DFT results

r2SCAN+rVV10 run on rock-salt HfN finished: work of adhesion to Mg(0001) by r2SCAN+rVV10 = 1.43 J/m², energy of the interface with Mg(0001) by r2SCAN+rVV10 = 1.23 J/m², wetting ratio with Mg(0001) by r2SCAN+rVV10 = 1.012
r2SCAN+rVV10 with HSE06 band edges run on SiC (110) [F4̄3m]/tetragonal TlAlF₄ (001) finished: valence offset (film less substrate) = 0.623 eV, conduction offset (film less substrate) = -2.42 eV
r2SCAN+rVV10 with HSE06 band edges run on cubic LaRh₂ (100) deposited on orthorhombic MoO₃ (100) (remark: this method failed a lab check: a barrier's change between two metals on one substrate) finished: electron barrier = 0.143 eV, hole barrier = 3.06 eV
r2SCAN+rVV10 run on CsCl-type SmRh (110)/monoclinic Te₂O₅ (101̄) interface, lattice match 3 (remark: this method failed a lab check: work of separation) finished: work of separation = 4.10 J/m²